Computed values

formula, symmetry, case, functional, remark, work function [eV]
orthorhombic Ag3Cu7, Pmmm, "(110) slab, 6.1 Å film", r2SCAN meta-GGA, "doubtful: the cells may differ in a second way, such as a distortion that only some of them made, so their differences needn't come from the stated change", 4.57